- In3 Sc1 Se6 (R3, rhombohedral): r2SCAN net magnetic moment μ 0.00 μ_B/atom
- Mn4Fe2Ga3 (I4/mmm): r2SCAN net magnetic moment μ 0.51 μ_B/atom
- B4 Mn1 (Pnnm, orthorhombic): r2SCAN net magnetic moment μ 0.00 μ_B/atom
- Ag2 Nb1 (P6/mmm, hexagonal): r2SCAN net magnetic moment μ 0.00 μ_B/atom